Computed values

Task: estimate the r2SCAN result for monoclinic O7PVZr [P21/c, monoclinic] (remark: without LO-TO splitting).
Answer: maximum zone-center phonon frequency (no LO-TO splitting) 1183 cm⁻¹

Q: What does r2SCAN+rVV10 give for orthorhombic Cl2O3TeZn2 [Pccn, orthorhombic] (remark: without LO-TO splitting)?
A: The maximum zone-center phonon frequency (no LO-TO splitting) is 798 cm⁻¹.

Task: estimate the r2SCAN+rVV10 result for orthorhombic As12ReSn2Tc5 [Fmm2, orthorhombic] (remark: without LO-TO splitting).
Answer: maximum zone-center phonon frequency (no LO-TO splitting) 320 cm⁻¹

Task: estimate the r2SCAN+rVV10 result for monoclinic B2NaNbO6 [Cc, monoclinic] (remark: without LO-TO splitting).
Answer: maximum zone-center phonon frequency (no LO-TO splitting) 1407 cm⁻¹